{"formula": "N on O's site in a stack of amorphous HfO2 and amorphous SiO2 between TiN(001) electrodes with 1.7 more O per nm²", "case": "5.0 Å from the electrode's outer plane at interface 1 (with the amorphous HfO2), in the amorphous HfO2, at a site bonded to 4 Hf, 8.6×10¹³ per cm²", "xc": "HSE06", "remark": "one site in one model; not checked against measurements", "formation energy with EF at the electrode Fermi level, relative to N2 and O2 molecules [eV]": 2.32}
{"formula": "wurtzite GaN alloyed with Zn and Sn at 25% and 25% of the cation sites, respectively", "case": "stress-free, one quasi-random Ga24Zn12Sn12N48 cell, lowest unconstrained path found for polarization reversal in 48 formula units", "xc": "HSE06 on r2SCAN+rVV10 geometries", "theoretical E_gap (at the transition state) [eV]": 1.24}
{"formula": "the reaction Ni(dmap)2* → Ni(CH3N(CH3)CH2C(CH3)O)(dmap)* + H* on Al/Ni-terminated NiAl(110) precovered with 7.3 CH3 per nm²", "case": "1.64 nm² cell, dmap: 1-dimethylamino-2-propoxide", "xc": "harmonic transition-state theory on r2SCAN+rVV10//rev-vdW-DF2", "remark": "the same calculation in rev-vdW-DF2 missed its lab check on clean surfaces' barriers; may be too fast, as any rise to the separated fragments isn't counted", "log10 of the forward rate constant in s⁻¹ at 200 °C": 1.8, "log10 of the forward rate constant in s⁻¹ at 300 °C": 3.8, "log10 of the forward rate constant in s⁻¹ at 400 °C": 5.2, "log10 of the probability of reaction per impinging gas molecule at 300 °C, provided the layer does not block it": -7.4}
{"formula": "cubic ZrC", "sg": "Fm-3m", "case": "Mo at an interstitial site", "xc": "RPBE on r2SCAN geometries", "remark": "not checked against measurements", "solution energy of Mo relative to bulk Mo [eV]": 8.21}
{"formula": "gas-phase insertion pathway from BBr3 + GeH2 to BBr2GeH2Br", "xc": "CCSD(T)//ωB97X-D3(BJ)", "enthalpy change from reactants to products at 298 K [kJ/mol]": -173.4}
{"formula": "InSb (space group F-43m) doped with 9.0×10²⁰ cm⁻³ Te occupying 6.25% of the Sb sublattice", "case": "periodic array of neutral dopants, at the undoped r2SCAN+rVV10 lattice, no spin-orbit coupling", "xc": "LAK on r2SCAN geometries", "remark": "not checked against measurements; the sampled k-points may miss some valleys", "Fermi energy above the conduction band edge for jellium doping of the pure host to the same electron density [eV]": 0.996}
{"formula": "a-GaZnO (Ga:Zn = 1:1)", "case": "O atom (bonded to 2 Ga and 2 Zn; to 3 Ga and 1 Zn without the defect; 1.51 Å from the defect) at an O vacancy holding one H (charge +1; as H on metal; the missing O was bonded to 1 Ga and 3 Zn; nearest metals Zn at 2.0 Å, Zn at 2.0 Å, Ga at 2.1 Å, Zn at 2.1 Å and Ga at 3.2 Å)", "xc": "r2SCAN", "remark": "such values missed their lab check; a learned potential made the glass", "¹⁷O quadrupolar coupling constant C_Q [MHz]": -3.89, "electric field gradient asymmetry parameter": 0.57}
{"formula": "bare In0.5Ga0.5As(110) surface", "case": "intact adsorbed HCOOH, coverage 0.69 per nm²", "xc": "r2SCAN on r2SCAN+rVV10 geometries", "remark": "the alloy is an ordered stand-in", "ΔE_vac (adsorbate-covered minus adsorbate-free surface) [eV]": -0.36}
{"formula": "WF6 adsorbed on TiN(111) terminated by a complete F layer on the sites of the next N layer", "case": "coverage 1.08 per nm², intact", "xc": "r2SCAN+rVV10", "remark": "an idealized termination", "shortest nonbonded distance from W of the adsorbed species to F of the substrate surface [Å]": 3.43, "largest Δr(W–F) upon adsorption [Å]": 0.020}
{"formula": "hydroxylated bixbyite In2O3(111) with 3.4 bridging OH/nm²", "case": "reaction OH* + H2O2 → OOH* + H2O (surface group's replacement), 1.78 nm² cell", "xc": "rev-vdW-DF2//r2SCAN+rVV10", "remark": "not checked against measurements; a higher saddle may lie on the way; the barrier may be largely the molecule's release from another site; the saddle may be that of another motion", "activation barrier relative to the adsorbed state [eV]": 0.44, "TS energy vs. separated reactants [eV]": -0.88, "barrier for the back reaction out of an intermediate [eV]": 0.09, "overall barrier height, largest energy difference between any state and a later, higher one, counting desorption [eV]": 0.99}
{"formula": "monoclinic (P21/c) ZrO2 with Y on 6.25% of the cation sites and Mo on 3.12% of the cation sites", "case": "stress-free, one quasi-random Zr29Y2MoO64 cell", "xc": "LDA", "remark": "not checked against measurements", "min(apc, bpc, cpc) [Å]": 5.094, "bpc (apc ≤ bpc ≤ cpc) [Å]": 5.191, "longest pseudocubic axis [Å]": 5.244}
{"formula": "a-InGaO (In:Ga = 1:2)", "case": "H atom (neighbours Ga at 1.56 Å (which has 4 O); nearest O at 2.42 and 2.55 Å) at interstitial H (charge -1; as H on metal; nearest metals Ga at 1.6 Å, In at 2.5 Å, Ga at 2.7 Å, Ga at 2.8 Å and In at 3.5 Å)", "xc": "r2SCAN", "remark": "such values missed their lab check, which had only other elements; a learned potential made the glass; usually not the lowest form at this charge; includes a lasting rearrangement of the glass", "C_Q (e²qQ/h) of ²H [MHz]": 0.082, "electric field gradient asymmetry parameter": 0.07}
{"formula": "interstitial O near the interfaces of the Si(001)/SiO2/ZrO2 stack", "case": "0.2 Å into the amorphous SiO2 from interface 3, the second interface of SiO2 with ZrO2, bonded to 1 O + 2 Zr at charge 0, bonded to 2 Zr at charge -2", "xc": "r2SCAN", "remark": "one site in one model; the defect moves or rebonds away from this site; not converged with the cell's size; its depth differs with its charge; the same calculation in HSE06 missed its lab check", "effective correlation energy U for defect charge q = -1 [eV]": -0.72}
{"formula": "Mo2N deposited by thermal ALD (MoOCl4 pulse, then (CH3)3CNH2 pulse) on Mo/N-terminated β-Mo2N(001)", "case": "doses: 10 Pa for 2 s then 100 Pa for 10 s, with 5 s purges", "xc": "a mean-field microkinetic model on r2SCAN+rVV10//rev-vdW-DF2 (worse than guessing on published processes)", "remark": "this model missed its lab check; the model lacks some of a nitride's states, so a lack of growth may be false; no growth of Mo2N, with solid MoO2 favoured; that may be false, as this functional puts deposition too far uphill", "net GPC (Mo, 300 °C) [atoms/nm²]": 0.00, "net GPC (N, 300 °C) [atoms/nm²]": 0.00, "net GPC (Mo, 400 °C) [atoms/nm²]": 0.00, "net GPC (N, 400 °C) [atoms/nm²]": 0.00}
{"formula": "GaF3(01-12), fivefold site", "case": "reaction Ga(CO)2* + 3 F* → Ga vacancy + GaF3(CO)2(g) at a top Ga atom (originally bonded to 5 F), 2.01 nm² cell", "xc": "HSE06-D3(BJ)//r2SCAN+rVV10", "remark": "not checked against measurements; a state may be metastable", "energy to desorb the etch product [eV]": 2.66}
{"formula": "atomic I adsorbed on Co/Si-terminated CoSi(100) precovered with 1.9 (EtCp) per nm²", "case": "1.56 nm² cell", "xc": "rev-vdW-DF2", "remark": "this method missed its lab check on clean surfaces; the clean surface's cell may differ in width", "weakening of adsorption relative to the clean surface (positive if weaker) [eV]": -0.11}